crystal, space group, system, theory, remark, defect formation energy [eV]
Cd3ZnSn2O8, Pm, "neutral Zn-on-Sn antisite (site 2 of 2), 28-atom cell, from the pure elements", optB88-vdW, doubtful: it includes the strain energy of another functional's geometry, 3.3
Ti₂CoCu₃Al₂, Pm, "neutral cobalt on the copper site (CoCu) (next to 3 Al, 2 Co, 2 Cu and 2 Ti), 32-atom supercell, elemental reference states", PET-OMat-S (machine-learned potential), -, -0.1